Within DFT-PBEsol, ordered In0.25Ga0.75As in Pmm2, orthorhombic is found to have a lowest optical phonon at the zone centre (negative if imaginary) of 53.43 cm⁻¹.
Within DFT-PBEsol, RbTlCuAuI4 in C2 (+1% uniaxial strain along [100]) (remark: without LO-TO splitting) is found to have a highest zone-center phonon frequency of 251 cm⁻¹.
A15 SnTa3 (-1.5% [111] uniaxial strain, lateral dimensions fixed) was studied in DFT (LDA), where its density of states within about 0.2 eV of the Fermi level equals 1.087 states/eV per atom.
Within DFT-r2SCAN, Fe2MnSi3 in Cmmm, orthorhombic is found to have a net magnetic moment of 0.8 μB per atom.
CaO2 in Cmcm (-1.5% biaxial strain in the (001) plane) was studied in DFT-PBEsol, where its energy relative to the unstrained cell equals 3.879 meV/atom and its mean in-plane stress, positive in tension equals -2.689 GPa.
Ta2SiP3 in P-4m2 (on the lattice of Hf2SiP3) was studied in rev-vdW-DF2, where its calculated band gap equals 0.0 eV.
Within DFT-HSE06, Ir2CoScB2 in Cccm, orthorhombic is found to have a volume of 12 Å³ per atom.
Within PET-OMat-S (machine-learned potential), YPtAg in Cmcm is found to have a lowest optical phonon at the zone centre (negative if imaginary) of 64.39 cm⁻¹.
Within SOGGA, ZrPtZn2 in Cmcm is found to have a density of states within about 0.2 eV of the Fermi level of 0.334 states/eV per atom.
Within DFT-r2SCAN, ZrLuPSe in R3m, rhombohedral (constrained to the ScZrPSe lattice) is found to have a resistivity at 300 K of 48 μΩ cm.
Within DFT-r2SCAN, ordered In0.125Ga0.125Al0.75N in P3m1, trigonal is found to have a lowest optical phonon at the zone centre (negative if imaginary) of 64.41 cm⁻¹, a mean lattice thermal conductivity at 300 K of 96.50 W/(m K), a lattice thermal conductivity across the c axis at 300 K of 129.7 W/(m K) and a mean lattice thermal conductivity at 300 K with a single isotope of each element of 99.26 W/(m K).
Cu2Al in C2/m was studied in PET-MAD-S 1.6 (machine-learned potential), where its volume equals 12 Å³ per atom.
Within DFT-r2SCAN, MnPd2 in C2/m (remark: not the ground state) is found to have a lowest optical phonon at the zone centre (negative if imaginary) of 97.07 cm⁻¹.
Within DFT-r2SCAN, ordered In0.25Al0.75Sb0.5P0.5 in P3m1, trigonal (+0.5% axial strain in the [1-100] direction) (remark: without LO-TO splitting) is found to have a highest zone-center phonon frequency of 436 cm⁻¹.
Within PET-OMat-S (machine-learned potential), Mg2LaTaSe6 in R-3 is found to have a volume of 26 Å³ per atom.
GaIn4N3As2 in R3m, rhombohedral was studied in DFT-HSE06, where its calculated band gap equals 0.0 eV.
CoRbF6 in R-3m, rhombohedral was studied in HSEsol, where its calculated band gap equals 2.7 eV.
Within SevenNet-l3i5 (machine-learned potential), WVZr2 in R-3m, rhombohedral is found to have a volume of 19 Å³ per atom.
Sr3Ca3GeO8 in C2/m (-1.5% biaxial strain in the (001) plane) was studied in rigid-ion Morse (force field), where its volume equals 15 Å³ per atom.
Within HSE06+D3, CdI2-type SiS2 in P-3m1, trigonal (-1% axial strain in the [11-20] direction) is found to have a calculated smallest direct gap of 2.925 eV, an energy relative to the unstrained cell of 1.231 meV/atom and a uniaxial stress, positive in tension of -2.145 GPa.
ordered GaSbSe0.5S0.5Te2 in P2/m, monoclinic was studied in r2SCAN+D3(BJ) (remark: without LO-TO splitting), where its highest zone-center phonon frequency equals 221 cm⁻¹.
Within DFT-PBEsol, CrVMoTaC2 in P4mm, tetragonal (+2% axial strain in the [110] direction) is found to have a calculated band gap of 0.0 eV.
CuPd3Mn2 in P4/mmm, tetragonal was studied in PBEsol+SOC, where its density of states within about 0.4 eV of the Fermi level equals 0.469 states/eV per atom, its largest spin moment on one atom equals 3.618 μB and its largest orbital moment on one atom, in size equals 0.012 μB.
Within TM, Zr3MoRu2 in P4/mmm is found to have a density of states within about 0.2 eV of the Fermi level of 0.696 states/eV per atom.
Within DFT-HSE06, Cs2SeI4 in I4/mmm, tetragonal is found to have a mean electron effective mass of 0.61 electron masses.
Within DFT-r2SCAN, alpha-InCuSe2 (remark: doubtful) is found to have a lattice thermal conductivity along the c axis at 300 K of 7.337 W/(m K). In experiments on it, the thermal conductivity is 0.086 W/(cm K), or 8.6 W/(m K) (chalcopyrite).
Within SevenNet-0 (machine-learned potential), Ga2Ni2Ge in C2/m, monoclinic is found to have a volume of 14 Å³ per atom.
Within optPBE-vdW, CuTi2Ge in P4/mmm, tetragonal (remark: without LO-TO splitting) is found to have a highest zone-center phonon frequency of 305 cm⁻¹.
Within HSE06+BSE, cubic CaSiO3 perovskite in Pm-3m, cubic (+4.5% equibiaxial strain in (110), other strain components zero) is found to have a refractive index at 589 nm with excitons of 1.975. As measured, unstrained CaSiO3 (wollastonite, triclinic, P-1) has a refractive index of 1.63 (at 589 nm, mean index).
Within DFT-r2SCAN, In6Au2AgNi3 in R-3, rhombohedral (under biaxial strain of +3% in the (0001) plane) is found to have a lowest optical phonon at the zone centre (negative if imaginary) of 58.13 cm⁻¹.
Co10VNb in C2/m, monoclinic was studied in MACE-MPA-0 (machine-learned potential), where its shear modulus (Hill average) equals 101.3 GPa, its Young's modulus (Hill average) equals 259.3 GPa, its highest zone-centre vibration of the computed cell equals 255.8 cm⁻¹, its energy of mixing from VCo5 and NbCo5 in the Cmmm structure equals 12.50 meV/atom, its Poisson's ratio (Hill average) equals 0.280 and its longitudinal speed of sound in a polycrystal equals 6.118 km/s.
Within DFT-HSE06, CdThNAs in R-3m, rhombohedral (-1.5% axial strain in the [11-20] direction) is found to have a calculated band gap of 0.9 eV.